Computed values

We ran r²SCAN on La3Ga2 [P4/mbm, #127] and found that its occupation n_5d per La atom is 2.1, its barycentre of the filled part of the La 5d band referenced to the Fermi energy is -1.20 eV, its occupation n_4f per La atom is 0.1, its barycentre of the filled part of the La 4f band referenced to the Fermi energy is -0.73 eV, its occupation n_4s per Ga atom is 1.2 and its barycentre of the filled part of the Ga 4s band referenced to the Fermi energy is -5.78 eV.

We ran r²SCAN on Ba4Pd2O [I4/mmm, #139] and found that its occupation n_5p per Ba atom is 5.9, its barycentre of the filled part of the Ba 5p band referenced to the Fermi energy is -14.15 eV, its occupation n_4d per Pd atom is 9.7, its barycentre of the filled part of the Pd 4d band referenced to the Fermi energy is -2.51 eV, its occupation n_2p per O atom is 5.3 and its barycentre of the filled part of the O 2p band referenced to the Fermi energy is -3.64 eV.

We ran r²SCAN on La6CN3F2 [C2/m, #12] and found that its occupation n_2p per N atom is 3.9, its barycentre of the filled part of the N 2p band referenced to the Fermi energy is -3.06 eV, its occupation n_2p per F atom is 5.5 and its barycentre of the filled part of the F 2p band referenced to the Fermi energy is -8.11 eV.

When Sm2Co(SO4)2(TeO3)2 [P-1, #2] is calculated with r²SCAN+U, the occupation n_5d per Sm atom is 1.1, the centroid of the occupied Sm 5d PDOS (E_VBM = 0) is -4.06 eV, the occupation n_3d per Co atom is 7.2, the centroid of the occupied Co 3d PDOS (E_VBM = 0) is -2.26 eV, the occupation n_5s per Te atom is 1.3 and the centroid of the occupied Te 5s PDOS (E_VBM = 0) is -8.34 eV.

When Li2AuVO2 [P-3m1, #164] is calculated with r²SCAN, the occupation n_5d per Au atom is 9.8, the barycentre of the filled part of the Au 5d band referenced to the Fermi energy is -4.71 eV, the occupation n_3d per V atom is 3.3, the barycentre of the filled part of the V 3d band referenced to the Fermi energy is -2.88 eV, the occupation n_2p per O atom is 5.1 and the barycentre of the filled part of the O 2p band referenced to the Fermi energy is -5.49 eV.

We ran r²SCAN on CdScNpO6 [P-31c, #163] and found that its occupation n_5f per Np atom is 3.5, its centroid of the occupied Np 5f PDOS (E_VBM = 0) is -2.02 eV, its occupation n_2p per O atom is 4.7 and its centroid of the occupied O 2p PDOS (E_VBM = 0) is -2.20 eV.

When Zr2CoCu [P4/mmm, #123] is calculated with r²SCAN, the occupation n_4d per Zr atom is 3.2, the barycentre of the filled part of the Zr 4d band referenced to the Fermi energy is -2.20 eV, the occupation n_3d per Co atom is 7.7, the barycentre of the filled part of the Co 3d band referenced to the Fermi energy is -2.57 eV, the occupation n_3d per Cu atom is 9.6 and the barycentre of the filled part of the Cu 3d band referenced to the Fermi energy is -3.37 eV.

When SmPtSi [I41md] is calculated with r²SCAN, the occupation n_5d per Sm atom is 2.0, the barycentre of the filled part of the Sm 5d band referenced to the Fermi energy is -2.68 eV, the occupation n_5d per Pt atom is 9.0, the barycentre of the filled part of the Pt 5d band referenced to the Fermi energy is -3.94 eV, the occupation n_3p per Si atom is 3.0 and the barycentre of the filled part of the Si 3p band referenced to the Fermi energy is -3.04 eV.

When double perovskite Ba2ErRuO6 is calculated with r²SCAN, the occupation n_2p per O atom is 5.0 and the centroid of the occupied O 2p PDOS (E_VBM = 0) is -2.57 eV.

When Ca2In3PaTe6 [C2/m, #12] is calculated with r²SCAN+rVV10, the occupation n_5s per Te atom is 1.7, the centroid of the occupied Te 5s PDOS (E_VBM = 0) is -11.01 eV, the occupation n_5p per Te atom is 4.6 and the centroid of the occupied Te 5p PDOS (E_VBM = 0) is -2.55 eV.

We ran r²SCAN on TlPF6 (thallium hexafluorophosphate) [R-3m, #166] and found that its occupation n_6s per Tl atom is 2.0, its centroid of the occupied Tl 6s PDOS (E_VBM = 0) is -0.84 eV, its occupation n_6p per Tl atom is 0.3, its centroid of the occupied Tl 6p PDOS (E_VBM = 0) is -3.41 eV, its occupation n_3p per P atom is 0.8 and its centroid of the occupied P 3p PDOS (E_VBM = 0) is -6.17 eV.

We ran r²SCAN on CaGaAl [P-6m2, #187] and found that its occupation n_4s per Ga atom is 1.2, its barycentre of the filled part of the Ga 4s band referenced to the Fermi energy is -6.85 eV, its occupation n_4p per Ga atom is 2.8, its barycentre of the filled part of the Ga 4p band referenced to the Fermi energy is -2.41 eV, its occupation n_3p per Al atom is 2.5 and its barycentre of the filled part of the Al 3p band referenced to the Fermi energy is -2.62 eV.

We ran r²SCAN on Sc2CuIn3 [Pmm2] and found that its occupation n_5p per In atom is 2.5 and its barycentre of the filled part of the In 5p band referenced to the Fermi energy is -3.00 eV.

When C6H14N8O4S2 [C2/c, #15] is calculated with r²SCAN+rVV10, the occupation n_2p per N atom is 3.9, the centroid of the occupied N 2p PDOS (E_VBM = 0) is -5.63 eV, the occupation n_3p per S atom is 4.4 and the centroid of the occupied S 3p PDOS (E_VBM = 0) is -1.17 eV.

We ran r²SCAN+rVV10 on Cs2ThSnTe4 [P2/m, #10] and found that its occupation n_5p per Cs atom is 6.0, its centroid of the occupied Cs 5p PDOS (E_VBM = 0) is -9.04 eV, its occupation n_6d per Th atom is 2.4, its occupation n_5f per Th atom is 0.6, its centroid of the occupied Th 5f PDOS (E_VBM = 0) is -1.35 eV and its occupation n_5s per Sn atom is 1.9.

When In2TaF8 [P-1, #2] is calculated with r²SCAN+rVV10, the occupation n_5s per In atom is 1.2, the barycentre of the filled part of the In 5s band referenced to the Fermi energy is -4.19 eV, the occupation n_5p per In atom is 0.7, the barycentre of the filled part of the In 5p band referenced to the Fermi energy is -5.56 eV, the occupation n_5d per Ta atom is 2.0 and the barycentre of the filled part of the Ta 5d band referenced to the Fermi energy is -8.60 eV.